DFT results

According to PBE0-D3(BJ)/SMD//B3LYP-D4 with no outer waters, the ligand substitution [Zr(OH)2(H2O)6]²⁺ + C6H8O7 ⇄ [Zr(C6H6O7)(H2O)5]²⁺ + 3 H2O in aqueous medium (ligand, in any protonation state: citrate) (remark: not checked against measurements, and ωB97M-V/SMD's mean absolute error on binding constants is 8.1 log units) has a log K at 25 °C of 12.3. At the ωB97M-V/SMD//B3LYP-D4 with no outer waters and a literature proton hydration energy level, TaO(OH)4(H2O)- + Cl- + H+ = TaOCl(OH)3(H2O)- + H2O (aqueous) (remark: not checked against measurements, and ωB97M-V/SMD's mean absolute error on binding constants is 8.1 log units) shows a log K at 25 °C of 8.8 and a standard-state reaction Gibbs free energy (25 °C) of -50.0 kJ mol⁻¹. At the PBE0-D3(BJ)/SMD//B3LYP-D4 with 12 explicit outer waters level, the aqueous equilibrium [TaO(OH)3(H2O)2] + HSO3⁻ + H⁺ ⇌ [Ta(SO3)(OH)3(H2O)] + 2 H2O (ligand, in any protonation state: sulfite) (remark: not checked against measurements, and ωB97M-V/SMD's mean absolute error on binding constants is 1.8 log units) shows a log K at 25 °C of 6.6. At the PBE0-D3(BJ)/SMD//B3LYP-D4 with 12 explicit outer waters level, the aqueous equilibrium [MoO3(OH)]⁻ + C2H4O2 ⇌ [MoO3(C2H3O2)(H2O)]⁻ (ligand, in any protonation state: acetate) (remark: not checked against measurements, and ωB97M-V/SMD's mean absolute error on binding constants is 1.8 log units) shows a log K at 25 °C of -4.3. At the ωB97M-V/SMD//B3LYP-D4 with 12 explicit outer waters level, the aqueous equilibrium [Zr(OH)2(H2O)6]²⁺ + C3H4O4 ⇌ [Zr(C3H3O4)(OH)(H2O)5]²⁺ + 2 H2O (ligand, in any protonation state: malonate) (remark: not checked against measurements, and ωB97M-V/SMD's mean absolute error on binding constants is 1.8 log units) shows a log K at 25 °C of 1.0 and a standard-state reaction Gibbs free energy (25 °C) of -5.5 kJ mol⁻¹. At the ωB97M-V/SMD//B3LYP-D4 with 12 explicit outer waters plus a DLPNO-CCSD(T) correction found without them level, the aqueous ligand substitution [MoO2(OH)2(H2O)] + C2H2O4 → [MoO2(C2O4)(H2O)2] + H2O (ligand, in any protonation state: oxalate) (remark: not checked against measurements, and ωB97M-V/SMD's mean absolute error on binding constants is 1.8 log units) shows a log K at 25 °C of 7.6. According to ωB97M-V/SMD//B3LYP-D4 with 12 explicit outer waters plus a DLPNO-CCSD(T) correction found without them, the aqueous equilibrium [TeO(OH)5]⁻ + H4SiO4 ⇌ [TeO(H3SiO4)(OH)4]⁻ + H2O (ligand, in any protonation state: silicate) (remark: not checked against measurements, and ωB97M-V/SMD's mean absolute error on binding constants is 1.8 log units) has a log K at 25 °C of -2.5. At the PBE0-D3(BJ)/SMD//B3LYP-D4 with 12 explicit outer waters level, the aqueous ligand substitution [MoO2(OH)2(H2O)] + C6H5NO2 → [MoO2(C6H4NO2)(OH)(H2O)] + H2O (ligand, in any protonation state: picolinate) (remark: not checked against measurements, and ωB97M-V/SMD's mean absolute error on binding constants is 1.8 log units; a structure keeps a stray imaginary mode) shows a log K at 25 °C of 5.5. At the DLPNO-CCSD(T)/CBS//B3LYP-D4 plus ωB97M-V/SMD solvation with no outer waters level, the aqueous equilibrium [TeO(HO2)(OH)4]⁻ + H2O2 ⇌ [TeO(HO2)2(OH)3]⁻ + H2O (ligand, in any protonation state: peroxide) (remark: not checked against measurements, and ωB97M-V/SMD's mean absolute error on binding constants is 8.1 log units) shows a log K at 25 °C of 0.1. According to r²SCAN-D4/SMD//B3LYP-D4 with no outer waters and a literature proton hydration energy, the aqueous equilibrium [TiO(H2O)5]²⁺ + HSO4⁻ + H⁺ ⇌ [Ti(SO4)(H2O)5]²⁺ + H2O (ligand, in any protonation state: sulfate) (remark: not checked against measurements, and ωB97M-V/SMD's mean absolute error on binding constants is 8.1 log units) has a log K at 25 °C of -9.7. According to LC-ωPBE-D3(BJ)/SMD//B3LYP-D4 with no outer waters, ligand substitution in aqueous medium ([Sn(OH)4(H2O)2] + C2H2O4 ⇄ [Sn(C2O4)(OH)2(H2O)2] + 2 H2O) (ligand, in any protonation state: oxalate) (remark: not checked against measurements, and ωB97M-V/SMD's mean absolute error on binding constants is 8.1 log units) has a log K at 25 °C of 11.6. At the r²SCAN-D4/SMD//B3LYP-D4 with no outer waters level, the ligand-exchange equilibrium [VO2(OH)2]⁻ + C2H5NO2 ⇌ [VO2(C2H4NO2)(OH)]⁻ + H2O in water (ligand, in any protonation state: glycinate) (remark: not checked against measurements, and ωB97M-V/SMD's mean absolute error on binding constants is 8.1 log units) shows a log K at 25 °C of 0.1. According to DLPNO-CCSD(T)/CBS//B3LYP-D4 plus ωB97M-V/SMD solvation with no outer waters, the aqueous equilibrium [CrO2F3]⁻ + HF ⇌ [CrOF4(OH)]⁻ (remark: not checked against measurements, and ωB97M-V/SMD's mean absolute error on binding constants is 8.1 log units; a large T1 diagnostic) has a log K at 25 °C of -25.5. According to ωB97M-V/SMD//B3LYP-D4 with 12 explicit outer waters plus a DLPNO-CCSD(T) correction found without them, the aqueous ligand substitution [Ge(OH)4] + C2H6O2 → [Ge(C2H5O2)(OH)3] + H2O (ligand, in any protonation state: ethylene glycol) (remark: not checked against measurements, and ωB97M-V/SMD's mean absolute error on binding constants is 1.8 log units) has a log K at 25 °C of -0.5. At the ωB97M-V/C-PCM//B3LYP-D4 with no outer waters level, the aqueous equilibrium [TaF4(OH)2]⁻ + HF ⇌ [TaF5(OH)]⁻ + H2O (remark: not checked against measurements, and ωB97M-V/SMD's mean absolute error on binding constants is 8.1 log units) shows a log K at 25 °C of 7.9. At the r²SCAN-D4/SMD//B3LYP-D4 with 12 explicit outer waters level, the ligand-exchange equilibrium [MoO(OH)4]⁻ + HF ⇌ [MoOF(OH)3]⁻ + H2O in water (remark: not checked against measurements, and ωB97M-V/SMD's mean absolute error on binding constants is 1.8 log units) shows a log K at 25 °C of 0.7. According to ωB97M-V/C-PCM//B3LYP-D4 with no outer waters, the aqueous equilibrium [HfF(OH)5]²⁻ + HF ⇌ [HfF2(OH)4]²⁻ + H2O (remark: not checked against measurements, and ωB97M-V/SMD's mean absolute error on binding constants is 8.1 log units) has a log K at 25 °C of 14.5. At the r²SCAN-D4/SMD//B3LYP-D4 with 12 explicit outer waters level, the aqueous equilibrium [NbO(OH)3(H2O)2] + C6H6O2 ⇌ [NbO(C6H5O2)(OH)2(H2O)] + 2 H2O (ligand, in any protonation state: catecholate) (remark: not checked against measurements, and ωB97M-V/SMD's mean absolute error on binding constants is 1.8 log units) shows a log K at 25 °C of 5.0. At the PBE0-D3(BJ)/SMD//B3LYP-D4 with no outer waters and a literature proton hydration energy level, the aqueous equilibrium [TiO(OH)4]²⁻ + Cl⁻ + H⁺ ⇌ [TiO2Cl(OH)]²⁻ + 2 H2O (remark: not checked against measurements, and ωB97M-V/SMD's mean absolute error on binding constants is 8.1 log units) shows a log K at 25 °C of 12.6. At the ωB97M-V/SMD//B3LYP-D4 with 12 explicit outer waters plus a DLPNO-CCSD(T) correction found without them level, [WO3F(OH)]²⁻(aq) + HF(aq) ⇌ [WO2F2(OH)2]²⁻(aq) (remark: not checked against measurements, and ωB97M-V/SMD's mean absolute error on binding constants is 1.8 log units; a structure keeps a stray imaginary mode) shows a log K at 25 °C of 5.0. At the PBE0-D3(BJ)/SMD//B3LYP-D4 with 12 explicit outer waters level, the aqueous equilibrium [Zr(OH)4(H2O)2] + Br⁻ + H⁺ ⇌ [ZrBr(OH)3(H2O)2] + H2O (remark: not checked against measurements, and ωB97M-V/SMD's mean absolute error on binding constants is 1.8 log units) shows a log K at 25 °C of 0.7. According to ωB97M-V/SMD//B3LYP-D4 with 12 explicit outer waters plus a DLPNO-CCSD(T) correction found without them, the exchange equilibrium [MoO4]^2- + C2H5NO2 <=> [MoO3(C2H3NO2)]^2- + H2O in aqueous medium (ligand, in any protonation state: acetohydroxamate) (remark: not checked against measurements, and ωB97M-V/SMD's mean absolute error on binding constants is 1.8 log units) has a log K at 25 °C of 1.6. At the LC-ωPBE-D3(BJ)/SMD//B3LYP-D4 with no outer waters level, the aqueous equilibrium [Ti(OH)4(H2O)2] + C2H2O4 ⇌ [Ti(C2O4)(OH)2(H2O)2] + 2 H2O (ligand, in any protonation state: oxalate) (remark: not checked against measurements, and ωB97M-V/SMD's mean absolute error on binding constants is 8.1 log units) shows a log K at 25 °C of 14.8. At the DLPNO-CCSD(T)/CBS//B3LYP-D4 plus ωB97M-V/SMD solvation with no outer waters level, the ligand exchange [VO2(H2O)4]⁺ + C3H4O4 → [VO2(C3H4O4)(H2O)3]⁺ + H2O in water (ligand, in any protonation state: malonate) (remark: not checked against measurements, and ωB97M-V/SMD's mean absolute error on binding constants is 8.1 log units) shows a log K at 25 °C of -1.7. According to ωB97M-V/C-PCM//B3LYP-D4 with no outer waters, the aqueous equilibrium [MoO3(C2H3O2)]⁻ + C2H4O2 ⇌ [MoO3(C2H3O2)(C2H4O2)]⁻ (ligand, in any protonation state: acetate) (remark: not checked against measurements, and ωB97M-V/SMD's mean absolute error on binding constants is 8.1 log units) has a log K at 25 °C of 0.3. At the r²SCAN-D4/SMD//B3LYP-D4 with no outer waters and a literature proton hydration energy level, the aqueous equilibrium [MoO2(OH)2(H2O)] + Cl⁻ + H⁺ ⇌ [MoO2Cl(OH)(H2O)2] (remark: not checked against measurements, and ωB97M-V/SMD's mean absolute error on binding constants is 8.1 log units) shows a log K at 25 °C of 4.8. According to r²SCAN-D4/SMD//B3LYP-D4 with no outer waters, the aqueous ligand substitution [Si(OH)4] + C3H4O4 → [Si(C3H3O4)(OH)3] + H2O (ligand, in any protonation state: malonate) (remark: not checked against measurements, and ωB97M-V/SMD's mean absolute error on binding constants is 8.1 log units) has a log K at 25 °C of -4.4. According to ωB97M-V/SMD//B3LYP-D4 with 12 explicit outer waters, the reaction of aqueous Sb(OH)3 with H4SiO4 to form Sb(H3SiO4)(OH)2(H2O) (ligand, in any protonation state: silicate) (remark: not checked against measurements, and ωB97M-V/SMD's mean absolute error on binding constants is 1.8 log units) has a log K at 25 °C of -0.6 and a standard-state reaction Gibbs free energy (25 °C) of 3.6 kJ mol⁻¹. According to ωB97M-V/C-PCM//B3LYP-D4 with no outer waters, the ligand-exchange equilibrium [Ge(OH)5]⁻ + C3H4O4 ⇌ [Ge(C3H2O4)(OH)3(H2O)]⁻ + H2O in water (ligand, in any protonation state: malonate) (remark: not checked against measurements, and ωB97M-V/SMD's mean absolute error on binding constants is 8.1 log units) has a log K at 25 °C of 6.8. At the r²SCAN-D4/SMD//B3LYP-D4 with no outer waters and a literature proton hydration energy level, ligand substitution in aqueous medium ([Zr(OH)4(H2O)2] + H⁺ + C2F3O2⁻ ⇄ [Zr(C2F3O2)(OH)3(H2O)2] + H2O) (ligand, in any protonation state: trifluoroacetate) (remark: not checked against measurements, and ωB97M-V/SMD's mean absolute error on binding constants is 8.1 log units) shows a log K at 25 °C of 7.6. At the LC-ωPBE-D3(BJ)/SMD//B3LYP-D4 with no outer waters level, the ligand-exchange equilibrium [NbO(OH)4(H2O)]⁻ + H2O2 ⇌ [NbO(O2)(OH)2(H2O)2]⁻ + H2O in water (ligand, in any protonation state: peroxide) (remark: not checked against measurements, and ωB97M-V/SMD's mean absolute error on binding constants is 8.1 log units) shows a log K at 25 °C of 5.1. According to DLPNO-CCSD(T)/CBS//B3LYP-D4 plus ωB97M-V/SMD solvation with no outer waters, the aqueous equilibrium [Ge(OH)5]⁻ + C6H6O2 ⇌ [Ge(C6H4O2)(OH)3]⁻ + 2 H2O (ligand, in any protonation state: catecholate) (remark: not checked against measurements, and ωB97M-V/SMD's mean absolute error on binding constants is 8.1 log units) has a log K at 25 °C of 9.5.